Computed values

[HSE] GeO₂ layer on the (001) surface of germanium, Ge atom (bonded to 1 H at 1.66 Å and 3 Ge at 2.47 to 2.49 Å; bonded to the added H; 3.2 Å into the Ge from the interface) at interstitial H (charge +1; 4.1 Å into the Ge from the interface) in a stack (remark: one small model of the interface): intrinsic-atomic-orbital (IAO) charge of Ge (ground state) = 0.18 e